Computed values

Within PBEsol, BaScSb (P4/nmm) is found to have a resistivity times mean free path, ρλ (along c) of 31.37 10⁻¹⁶ Ω m², a Poisson's ratio (Hill average) of 0.290, a longitudinal speed of sound in a polycrystal of 2.793 km/s, a transverse speed of sound in a polycrystal of 1.518 km/s and an elastic Debye temperature of 159.2 K.